Task: estimate the HSE06 result for substitutional Li on the Hf site in baddeleyite-type hafnium oxide (net magnetization 1 μB (q = 0), 0 μB (q = -1)) (remark: the host also self-traps holes; such energies were too low in their lab check).
Answer: vertical optical transition energy for hole ionization at q = 0 3.11 eV